First-principles data

Crystal	Space group	System	Functional	Remark	Interstitial P–vacancy binding energy without zero-point correction (positive = attractive) [eV]	Zero-point-corrected vacancy binding energy E_bind of interstitial P (ZPE from r2SCAN, positive when binding is favorable) [eV]
Pd	Fm-3m	P trapped at a vacancy, P next to 8 Pd	PBEsol on rescaled r2SCAN geometries	not checked against measurements; run without spin, though r2SCAN would give the crystal moments	1.54	1.59